Computed values

Compound & Space group & Method & Result \\
\hline
monoclinic RbPb$_2$YCl$_8$ & P2/m & r2SCAN+rVV10 & electron mass (along b) 0.40 m_e; electron mass (at 9° from c) 1.2 m_e; electron mass (at 9° from the normal to the bc plane) 2.8 m_e \\
trigonal RbPtIrO$_6$ & P312 & DFT (r2SCAN) & electron mass (in the ab plane) 0.86 m_e; electron mass (along c) 22 m_e \\
t-BaSnF4 & - & r2SCAN+rVV10 & electron mass (in the ab plane) 0.45 m_e; electron mass (along c) 19 m_e \\
orthorhombic Sr$_2$Cu$_3$O$_5$ & Cmmm & DFT (r2SCAN) & electron mass (along a) 1.3 m_e; electron mass (along b) 7.9 m_e; electron mass (along c) 22 m_e \\
BaRhF5 & P212121 & DFT (r2SCAN) & electron mass (along c) 3.2 m_e; electron mass (along a) 6.3 m_e; electron mass (along b) 12 m_e \\
monoclinic Sr$_4$AsI$_5$ & C2/m & r2SCAN+rVV10 & electron mass (along b) 0.43 m_e; electron mass (at 11° from c) 0.53 m_e; electron mass (at 11° from the normal to the bc plane) 0.72 m_e \\
monoclinic Hf$_2$ON$_2$ & C2/m & DFT (r2SCAN) & electron mass (along b) 0.33 m_e; electron mass (at 8° from [10−1]) 0.63 m_e; electron mass (at 19° from [101]) 1.7 m_e \\
hexagonal SnS$_2$ & P6$_3$/mmc & r2SCAN+rVV10 & electron mass (in the ab plane) 0.37 m_e; electron mass (along c) 1.1 m_e \\
ZnWF6 & R-3 & r2SCAN+U & electron mass (in the ab plane) 37 m_e; electron mass (along c) 14 m_e \\
monoclinic BaBiAuSe$_3$ & P2$_1$/m & r2SCAN+rVV10 & electron mass (along b) 0.29 m_e; electron mass (at 3° from a) 0.31 m_e; electron mass (at 3° from the normal to the ab plane) 1.1 m_e \\
rhombohedral YCd$_2$SbO$_6$ & R3 & DFT (r2SCAN) & electron mass (in the ab plane) 0.30 m_e; electron mass (along c) 0.33 m_e \\
C18H12ClN5 & P-1 & r2SCAN+rVV10 & electron mass (at 23° from [011]) 2.1 m_e; electron mass (at 3° from [11−1]) 5.7 m_e; electron mass (at 28° from a) 9.1 m_e \\
PrSmCl3 & C2/m & r2SCAN+rVV10 & electron mass (along b) 1.1 m_e; electron mass (at 11° from c) 1.8 m_e; electron mass (at 11° from the normal to the bc plane) 7.3 m_e \\
monoclinic Ba$_2$Zn$_2$As$_3$ & C2/m & r2SCAN+rVV10 & electron mass (along b) 0.23 m_e; electron mass (at 6° from the normal to the ab plane) 0.51 m_e; electron mass (at 6° from a) 1.3 m_e \\
triclinic Na$_2$YCuF$_8$ & P$\bar{1}$ & DFT (r2SCAN) & electron mass (at 2° from [110]) 6.7 m_e \\
trigonal PbIBr & P3m1 & r2SCAN+rVV10 & electron mass (in the ab plane) 0.31 m_e; electron mass (along c) 1.3 m_e \\
trigonal YInTeO$_6$ & P$\bar{3}$1c & DFT (r2SCAN) & electron mass (in the ab plane) 0.41 m_e; electron mass (along c) 0.48 m_e \\
sarrabusite (Pb$_5$Cu(SeO$_3$)$_4$Cl$_4$) & - & DFT (r2SCAN) & electron mass (along b) 4.8 m_e \\
KVI4 & P-1 & r2SCAN+U+rVV10 & electron mass (at 10° from a) 4.7 m_e; electron mass (at 19° from the normal to the ac plane) 22 m_e \\
triclinic C$_{16}$H$_{32}$O$_4$ & P$\bar{1}$ & r2SCAN+rVV10 & electron mass (at 12° from [1−1−1]) 39 m_e \\
rhombohedral NaRhSeS & R3m & DFT (r2SCAN) & electron mass (in the ab plane) 0.32 m_e; electron mass (along c) 0.47 m_e \\
monoclinic CsAlP$_2$SeS$_6$ & C2 & r2SCAN+rVV10 & electron mass (at 10° from the normal to the bc plane) 0.88 m_e; electron mass (along b) 1.9 m_e; electron mass (at 10° from c) 3.2 m_e \\
CsCrP2S7 & C2 & DFT (r2SCAN) & electron mass (along b) 2.0 m_e; electron mass (at 11° from the normal to the bc plane) 28 m_e \\
tetragonal Li$_3$ReH$_8$ & I$\bar{4}$2m & DFT (r2SCAN) & electron mass (in the ab plane) 1.3 m_e; electron mass (along c) 0.94 m_e \\
AuC3NH5Cl & P21/m & r2SCAN+rVV10 & electron mass (along b) 1.2 m_e; electron mass (at 2° from a) 5.6 m_e \\
triclinic C$_5$H$_{10}$N$_{10}$O$_2$ & P$\bar{1}$ & r2SCAN+rVV10 & electron mass (at 22° from a) 9.8 m_e; electron mass (at 21° from [110]) 17 m_e \\
rhombohedral PuI$_2$F & R3m & r2SCAN+rVV10 & electron mass (in the ab plane) 6.6 m_e; electron mass (along c) 24 m_e \\
trigonal AgBiNiF$_6$ & P$\bar{3}$1c & r2SCAN+U & electron mass (in the ab plane) 1.6 m_e; electron mass (along c) 1.7 m_e \\
BiCuIrO6 & Pc & DFT (r2SCAN) & electron mass (at 6° from the normal to the ab plane) 0.85 m_e; electron mass (at 6° from a) 0.95 m_e; electron mass (along b) 1.5 m_e \\
monoclinic TlMo$_3$O$_8$ & C2/m & r2SCAN+U & electron mass (along a) 2.0 m_e; electron mass (along b) 2.2 m_e; electron mass (normal to the ab plane) 13 m_e \\
monoclinic K$_3$BS$_3$ & P2$_1$/c & r2SCAN+rVV10 & electron mass (along b) 2.0 m_e; electron mass (at 12° from [101]) 3.1 m_e; electron mass (at 2° from [10−1]) 11 m_e \\
orthorhombic AlHSe & Pnnm & r2SCAN+rVV10 & electron mass (along a) 0.53 m_e; electron mass (along c) 0.60 m_e; electron mass (along b) 1.3 m_e \\